Calculated properties

Task: estimate the HSE06 ΔSCF on r2SCAN+rVV10 geometries result for a C atom (bonded to 3 H and Al; C-Al 1.99 Å) of intact adsorbed AlMe2(OiPr) on hydroxylated (-111) face of monoclinic-phase ZrO2 bearing 4.5 bridging OH groups per square nanometer (coverage 0.75 per nm²) (remark: its lab check passed, but had no case like this; a bond of the surface opens).
Answer: core-level C 1s binding energy (from the vacuum level of the adsorbate-free surface, calibrated to one measured line) 288.10 eV

Q: What does r2SCAN give for an O atom (bonded to 4 Zn; 3.81 Å from the defect) at an O vacancy with one H 2.2 Å away (charge -1; as H on metal; the missing O was bonded to 2 Ga and 1 Zn; the metals nearest to the vacant site are Ga at 1.6 Å, Zn at 1.7 Å, Ga at 2.7 Å, Zn at 3.1 Å and Zn at 3.2 Å) in amorphous multicomponent oxide with In, Ga and Zn cations in a mole ratio of 1:1:2 (remark: such values missed their lab check; a learned potential made the glass; metals trap two of the electrons, and in HSE06 such forms are almost never as stable as charge +1; includes a lasting rearrangement of the glass)?
A: The quadrupole coupling C_Q of ¹⁷O is -2.27 MHz and the field-gradient asymmetry η is 0.23.

Task: estimate the HISS result for Y on Hf's site next to interstitial H in monoclinic HfO2 [P21/c] (net spin 1 μB at charge -1 and 0 μB at charge -2, in a metastable form at charge -1) (remark: one charge is never the lowest (negative U); the pair isn't bound at some charges; this method missed its lab check).
Answer: transition level above valence band (-1/-2) 3.42 eV and transition level below conduction band (-1/-2) 3.15 eV

Q: What does LDA on r2SCAN+rVV10 geometries give for a shorted FeCAP made of (111)-oriented Pca21 HfO2 and Ru(0001) electrodes (6 cation planes thick, hcp Ru strained to fit the film, abrupt single-domain model, polarization counted from cubic fluorite, polarized from bottom to top, with one O vacancy just under cation plane 6 from the bottom (by its place in the cubic fluorite), on a site that is threefold in the bulk, one per 45 Å², neutral cell) (remark: not checked against measurements)?
A: The vacancy formation energy (relative to O2 at 0 K, uncorrected) is 5.20 eV.

Q: What does HSE06 on r2SCAN geometries give for an O atom (bonded to 2 Ga and 1 Zn; 3.60 Å from the defect) at interstitial H (charge -1; as a hydroxyl; nearest metals Ga at 2.4 Å, Zn at 2.4 Å, Zn at 2.5 Å, Ga at 3.0 Å and Ga at 3.4 Å) in amorphous gallium zinc oxide with an atomic Ga:Zn ratio of 2:1 (remark: such values missed their lab check; a learned potential made the glass; metals trap two of the electrons; includes a lasting rearrangement of the glass; the sign means little, as η is near 1)?
A: The quadrupole coupling C_Q of ¹⁷O is -4.67 MHz.

Q: What does RPBE on r2SCAN geometries give for Zn migration by the vacancy mechanism in Ru2Al3 [I4/mmm] (on Ru's site, paired with a vacancy of Ru) (remark: not checked against measurements)?
A: The solute-vacancy binding energy (positive if they attract) is 0.36 eV.

Task: estimate the HSE06 on r2SCAN geometries result for a Ga atom (bonded to 4 O at 1.82 to 2.00 Å) in amorphous multicomponent oxide with In, Ga and Zn cations in a mole ratio of 3:1:1 (defect-free, quenched sample 5) (remark: such values missed their lab check; a learned potential made the glass).
Answer: quadrupole coupling C_Q of ⁷¹Ga 25.1 MHz

Task: estimate the PBEsol ΔSCF on r2SCAN+rVV10 geometries result for an F atom (in F5W; bonded to W; accepting an H bond from N) of reacted WF6 (split into F5H2NW (with NH2 from the slab, on N) and F (on Al)) on AlN(10-10) with 1 ML of NH2 on Al and 1 ML of H on N (1 ML = one per top-layer atom of that element) (coverage 1.08 per nm²) (remark: not checked against measurements; other products may be lower).
Answer: core-level F 1s binding-energy shift (relative to F bonded to W in gaseous WF6) -3.71 eV

Task: estimate the PBEsol result for an ordered alloy with Mg on 1 of 16 Ru sites in Ru [P63/mmc] (neutral Ru15Mg cell of symmetry P-6m2, in tension along [0001], other stresses relaxed) (remark: not checked against measurements; earlier instabilities weren't tested; the pure host has one before its peak).
Answer: ideal tensile strength (first peak of the true stress) 33.5 GPa, engineering tensile strain at the peak stress 15 % and change in the ideal tensile strength from the pure host's -29.7 %

Q: What does LAK on r2SCAN geometries give for an O atom (bonded to 4 Zn; 2.88 Å from the defect) at an O vacancy holding two H (charge +2; as one H on metal and a hydroxyl; the missing O was bonded to 2 Ga and 1 Zn; nearest metals Ga at 1.7 Å, Zn at 2.0 Å, Ga at 2.9 Å, Zn at 3.0 Å and Ga at 3.3 Å) in amorphous gallium zinc oxide with an atomic Ga:Zn ratio of 1:5 (remark: such values missed their lab check; a learned potential made the glass)?
A: The quadrupole coupling C_Q of ¹⁷O is 2.53 MHz.

Task: estimate the HSE06 result for Ag on Zn's site next to N on O's site in wurtzite ZnO [P63mc] (charge +1, spin 1/2, about Cs symmetry, nucleus: N with 1 O at 1.27 Å, 1 Zn at 1.99 Å and 1 Ag at 2.12 Å, part of the defect and with the most spin) (remark: this charge is never the stable one; the ground state is unsure).
Answer: isotropic ¹⁴N hyperfine coupling a 25.9 MHz, axial ¹⁴N hyperfine coupling b (A∥ = a + 2b) 30.8 MHz, quadrupole coupling eQVzz/h of ¹⁴N 2.29 MHz, field-gradient asymmetry η 0.38, net spin on the atom (in its Voronoi cell) 0.962 electrons and net s spin on the atom (in its PAW sphere) 0.022 electrons

Task: estimate the RPBE//r2SCAN+rVV10 result for the etch step (*O)3SiF + CF2(g) → (*O)2SiF-CF2-*O (CF2 inserting into the Si-O back bond) on amorphous SiO2 with a surface OH density of 4.1 nm⁻² (at a site with one Si that starts bonded to F at 1.58, O at 1.60, O at 1.61 and O at 1.63 Å, whose 1.60 Å bond breaks, 1.45 nm² cell) (remark: not checked against measurements; one patch of a glass that a learned potential made; one site of one small amorphous model; the reference surface relaxed to a lower form; the surface is metastable, as it has a lower form).
Answer: adsorption energy before reaction (negative if bound) 0.21 eV, reaction energy (from the separated reactants to the product) 0.03 eV and reaction energy (from the separated reactants to the product, at the best site found) -1.05 eV